Calculated properties

ullmannite-type PdSSb (#198) was studied in r²SCAN, where its Sb–S nearest-neighbor distance equals 2.49 Å and its Pd–S nearest-neighbor distance equals 2.57 Å.

BaCaMgP₂ (barium calcium magnesium phosphide) (#36) was studied in r²SCAN+rVV10, where its Mg–P nearest-neighbor distance equals 2.56 Å, its Ca–P nearest-neighbor distance equals 2.88 Å and its Ba–P nearest-neighbor distance equals 3.26 Å.

Within r²SCAN, Ca₃MnN₄ (calcium manganese nitride) (#62) is found to have a Mn–N nearest-neighbor distance of 1.71 Å and a Ca–N nearest-neighbor distance of 2.31 Å.

SC16 GaAs (Pa-3) was studied in r²SCAN, where its Ga–As nearest-neighbor distance equals 2.41 Å.

Within r²SCAN, GeNbO₁₂P₃ (#161) is found to have a P–O nearest-neighbor distance of 1.51 Å, a Ge–O nearest-neighbor distance of 1.85 Å and a Nb–O nearest-neighbor distance of 1.94 Å.

Within r²SCAN+U, maxwellite-type FFeNaO₄S is found to have a S–O nearest-neighbor distance of 1.48 Å, a Fe–F nearest-neighbor distance of 1.96 Å and a Na–F nearest-neighbor distance of 2.19 Å.

Within r²SCAN+U, triple perovskite Ba₃CoO₉Ta₂ is found to have a Ta–O nearest-neighbor distance of 1.93 Å, a Co–O nearest-neighbor distance of 2.13 Å and a Ba–O nearest-neighbor distance of 2.88 Å.

Within r²SCAN+rVV10, BaSr₂CaSe₄ (barium strontium calcium selenide) (#10) is found to have a Sr–Se nearest-neighbor distance of 3.07 Å, a Ca–Se nearest-neighbor distance of 3.08 Å and a Ba–Se nearest-neighbor distance of 3.19 Å.

SrBi₂Al₂O₇ (strontium bismuth aluminum oxide) (#155) was studied in r²SCAN, where its Al–O nearest-neighbor distance equals 1.74 Å, its Bi–O nearest-neighbor distance equals 2.07 Å and its Sr–O nearest-neighbor distance equals 2.58 Å.

Within r²SCAN, AsPSnZn (#9) is found to have a Zn–P nearest-neighbor distance of 2.37 Å, a Zn–As nearest-neighbor distance of 2.47 Å and a Sn–P nearest-neighbor distance of 2.53 Å.

Within r²SCAN+rVV10, FIO₂ (#19) is found to have an I–O nearest-neighbor distance of 1.78 Å and an I–F nearest-neighbor distance of 1.93 Å.

Ba₂NiP₂ (barium nickel phosphide) (#12) was studied in r²SCAN+rVV10, where its Ni–P nearest-neighbor distance equals 2.23 Å and its Ba–P nearest-neighbor distance equals 3.20 Å.

Ba₂CoPtO₆ (barium cobalt platinum oxide) (#164) was studied in r²SCAN+U, where its Co–O nearest-neighbor distance equals 1.90 Å, its Pt–O nearest-neighbor distance equals 2.02 Å and its Ba–O nearest-neighbor distance equals 2.86 Å.

Within r²SCAN, Y₂FeC₄ (yttrium iron carbide) (#72) is found to have a smallest carbon–carbon separation d_min of 1.37 Å, a Fe–C nearest-neighbor distance of 1.91 Å and an Y–C nearest-neighbor distance of 2.40 Å.

matlockite-type BiIO was studied in r²SCAN+rVV10, where its Bi–O nearest-neighbor distance equals 2.34 Å and its Bi–I nearest-neighbor distance equals 3.37 Å.

Li₅AlS₄ (lithium aluminum sulfide) (#11) was studied in r²SCAN, where its Al–S nearest-neighbor distance equals 2.24 Å and its Li–S nearest-neighbor distance equals 2.38 Å.

Ba₃MgNbO₉Ta (#156) was studied in r²SCAN, where its Nb–O nearest-neighbor distance equals 1.92 Å, its Ta–O nearest-neighbor distance equals 1.93 Å, its Mg–O nearest-neighbor distance equals 2.11 Å and its Ba–O nearest-neighbor distance equals 2.88 Å.

Within r²SCAN, Sr4BiO7 (P21) is found to have a Bi–O nearest-neighbor distance of 2.07 Å and a Sr–O nearest-neighbor distance of 2.35 Å.

Within r²SCAN, MgInAlS₄ (magnesium indium aluminum sulfide) (#82) is found to have an Al–S nearest-neighbor distance of 2.25 Å, a Mg–S nearest-neighbor distance of 2.46 Å and an In–S nearest-neighbor distance of 2.48 Å.

Within r²SCAN, Rb₄Zn₃F₁₀ (rubidium zinc fluoride) (#139) is found to have a Zn–F nearest-neighbor distance of 2.01 Å and a Rb–F nearest-neighbor distance of 2.84 Å.

cubic K₂O₃Sn₂ was studied in r²SCAN, where its Sn–O nearest-neighbor distance equals 2.06 Å and its K–O nearest-neighbor distance equals 2.87 Å.

Within r²SCAN, Sr₃Cu₂O₆ (strontium copper oxide) (#139) is found to have a Cu–O nearest-neighbor distance of 1.94 Å and a Sr–O nearest-neighbor distance of 2.47 Å.

Within r²SCAN, KNaSiF6 (Pnma) is found to have a Si–F nearest-neighbor distance of 1.68 Å, a Na–F nearest-neighbor distance of 2.30 Å and a K–F nearest-neighbor distance of 2.64 Å.

Within r²SCAN, La₂ZrO₅ (lanthanum zirconium oxide) (#62) is found to have a Zr–O nearest-neighbor distance of 2.05 Å and a La–O nearest-neighbor distance of 2.31 Å.